First-principles data

[r2SCAN-D4//ωB97X-D3(BJ)] gas-phase dissociative electron attachment e⁻ + ZrMe → Zr⁻ + CH3 (remark: not checked against measurements; a ground state's spin is unsure; an atom's spin-orbit lowering may be too small): thermochemical threshold E_th(0 K) = 1.98 eV
[DFT-r2SCAN] MgO [Fm-3m], B on Mg's site next to Ti on Mg's site, charge +2, C1 but nearly Cs symmetry, atom: the defect's B, with 3 O and 3 Mg as neighbours: Einstein frequency along the stiffest axis (all other atoms fixed) = 1015 1/cm, single-atom vibrational frequency along the axis of intermediate stiffness with all other atoms frozen = 1005 1/cm, single-atom vibrational frequency in the softest direction with all other atoms frozen = 656 1/cm